{"formula": "trigonal Ga2NAs", "sg": "#156", "case": "under biaxial strain of +1% in the (0001) plane, other dimensions fixed", "xc": "LDA", "density of states within about 0.2 eV of the Fermi level [states/eV per atom]": 0.135, "energy relative to the unstrained cell [meV/atom]": 2.276, "mean in-plane stress, positive in tension [GPa]": 2.275}
{"formula": "Sr2IrRhN2", "sg": "Pmmm", "xc": "SCAN+rVV10", "density of states within about 0.2 eV of the Fermi level [states/eV per atom]": 0.323}
{"formula": "trigonal TaWN", "sg": "#157", "case": "at the lattice parameters of TaNbN", "xc": "rSCAN", "density of states within about 0.2 eV of the Fermi level [states/eV per atom]": 0.451}
{"formula": "cubic CrMn2Ga", "sg": "#225", "case": "+1.2% (001) biaxial strain", "xc": "PBEsol", "remark": "doubtful", "density of states within about 0.2 eV of the Fermi level [states/eV per atom]": 0.813, "mean Fermi velocity [10⁵ m/s]": 2.106, "spin polarisation near the Fermi level [%]": -77.81, "largest spin moment on one atom [μB]": 0.970, "energy relative to the unstrained cell [meV/atom]": 2.965, "mean in-plane stress, positive in tension [GPa]": 3.354}
{"formula": "WAl3", "sg": "P4/mmm", "xc": "HISS", "remark": "doubtful", "density of states within about 0.2 eV of the Fermi level [states/eV per atom]": 0.284, "mean Fermi velocity [10⁵ m/s]": 7.651}
{"formula": "orthorhombic ScWO4", "sg": "#65", "xc": "PBEsol", "remark": "doubtful", "density of states within about 0.2 eV of the Fermi level [states/eV per atom]": 0.338}
{"formula": "orthorhombic CaAl", "sg": "#63", "xc": "HSE06", "density of states within about 0.2 eV of the Fermi level [states/eV per atom]": 0.381, "mean Fermi velocity [10⁵ m/s]": 7.398}
{"formula": "Cu3CeBi2", "sg": "P-3m1", "xc": "PBEsol+SOC", "density of states within about 0.2 eV of the Fermi level [states/eV per atom]": 1.388, "largest spin moment on one atom [μB]": 0.812, "largest orbital moment on one atom, in size [μB]": 0.755}
{"formula": "FeB-type HfSi", "sg": "Pnma", "case": "+1.5% biaxial strain in the (100) plane, other dimensions held", "xc": "r2SCAN", "density of states within about 0.2 eV of the Fermi level [states/eV per atom]": 0.209, "energy relative to the unstrained cell [meV/atom]": 8.695, "mean in-plane stress, positive in tension [GPa]": 5.317}
{"formula": "tetragonal Ru2Ga3", "sg": "#139", "xc": "PBEsol", "remark": "doubtful", "density of states within about 0.2 eV of the Fermi level [states/eV per atom]": 0.411}
{"formula": "Y4In3GaSe2", "sg": "Pm", "xc": "MS-B86bl", "density of states within about 0.2 eV of the Fermi level [states/eV per atom]": 0.230}
{"formula": "Sr4ZnAl", "sg": "P4/mmm", "case": "on the lattice of Ca4ZnAl", "xc": "SCAN", "remark": "doubtful", "density of states within about 0.2 eV of the Fermi level [states/eV per atom]": 0.540}
{"formula": "hexagonal TaRhFe", "sg": "#194", "xc": "PBEsol", "density of states within about 0.2 eV of the Fermi level [states/eV per atom]": 0.663, "shear modulus (Hill average) [GPa]": 109.3, "Young's modulus (Hill average) [GPa]": 289.3, "elastic constant C11 [GPa]": 476.9, "elastic constant C12 [GPa]": 208.9, "elastic constant C13 [GPa]": 141.4}
{"formula": "orthorhombic Mo2SiGe", "sg": "#65", "case": "at the lattice parameters of Ti2SiGe", "xc": "LDA (VWN)", "density of states within about 0.2 eV of the Fermi level [states/eV per atom]": 0.961, "mean Fermi velocity [10⁵ m/s]": 4.289}
{"formula": "tetragonal TiGaAl", "sg": "#129", "case": "at the lattice parameters of HfGaAl", "xc": "r2SCAN", "density of states within about 0.2 eV of the Fermi level [states/eV per atom]": 0.549, "Drude plasma energy (mean over directions) [eV]": 3.141, "Drude plasma energy (along c) [eV]": 3.419, "resistivity times mean free path, ρλ (mean over directions) [10⁻¹⁶ Ω m²]": 17.11, "resistivity times mean free path, ρλ (in the basal plane) [10⁻¹⁶ Ω m²]": 19.02, "resistivity times mean free path, ρλ (along c) [10⁻¹⁶ Ω m²]": 14.24}
{"formula": "tetragonal Ta3ZrW2", "sg": "#123", "case": "at the lattice parameters of Ta3NbW2", "xc": "r2SCAN+SOC", "density of states within about 0.2 eV of the Fermi level [states/eV per atom]": 0.883}
{"formula": "orthorhombic Ba2Ni2SnSbGe4", "sg": "#38", "case": "at the lattice parameters of Ba2Pt2SnSbGe4", "xc": "r2SCAN+rVV10", "density of states within about 0.2 eV of the Fermi level [states/eV per atom]": 0.379}
{"formula": "tetragonal NbRuPt2", "sg": "#123", "xc": "r2SCAN", "density of states within about 0.2 eV of the Fermi level [states/eV per atom]": 0.617, "mean Fermi velocity [10⁵ m/s]": 3.988, "Drude plasma energy (mean over directions) [eV]": 4.904, "Drude plasma energy (in the basal plane) [eV]": 4.439, "Drude plasma energy (along c) [eV]": 5.722, "resistivity times mean free path, ρλ (mean over directions) [10⁻¹⁶ Ω m²]": 10.52}
{"formula": "trigonal Zr3Se4Te2", "sg": "#164", "xc": "r2SCAN", "density of states within about 0.2 eV of the Fermi level [states/eV per atom]": 0.144}
{"formula": "rock-salt NbC", "sg": "Fm-3m", "case": "+1.8% shear strain between [110] and [001]", "xc": "vdW-DF3-opt1", "density of states within about 0.2 eV of the Fermi level [states/eV per atom]": 0.369, "mean Fermi velocity [10⁵ m/s]": 7.954, "energy relative to the unstrained cell [meV/atom]": 1.828, "shear stress [GPa]": 3.045}
{"formula": "A15 trichromium silicide", "case": "-3% (111) biaxial strain", "xc": "BLYP", "density of states within about 0.2 eV of the Fermi level [states/eV per atom]": 0.712, "energy relative to the unstrained cell [meV/atom]": 29.93, "mean in-plane stress, positive in tension [GPa]": -14.29}
{"formula": "tetragonal CaRhSi", "sg": "#129", "xc": "r2SCAN", "density of states within about 0.2 eV of the Fermi level [states/eV per atom]": 0.460, "Drude plasma energy (mean over directions) [eV]": 3.869, "Drude plasma energy (in the basal plane) [eV]": 3.959, "Drude plasma energy (along c) [eV]": 3.684, "resistivity times mean free path, ρλ (mean over directions) [10⁻¹⁶ Ω m²]": 17.11, "resistivity times mean free path, ρλ (in the basal plane) [10⁻¹⁶ Ω m²]": 15.93}
{"formula": "tetragonal HfZr3Pt2", "sg": "#99", "xc": "HSE06", "density of states within about 0.2 eV of the Fermi level [states/eV per atom]": 0.413, "shear modulus (Hill average) [GPa]": 63.17, "Young's modulus (Hill average) [GPa]": 166.1, "elastic constant C11 [GPa]": 251.8, "elastic constant C12 [GPa]": 108.6, "elastic constant C13 [GPa]": 119.0}
{"formula": "cubic Ag3AsSe4", "sg": "#215", "xc": "PBEsol", "density of states within about 0.2 eV of the Fermi level [states/eV per atom]": 0.484, "shear modulus (Hill average) [GPa]": 10.39, "Young's modulus (Hill average) [GPa]": 29.40, "elastic constant C11 [GPa]": 65.22, "elastic constant C12 [GPa]": 54.25, "elastic constant C44 [GPa]": 15.90}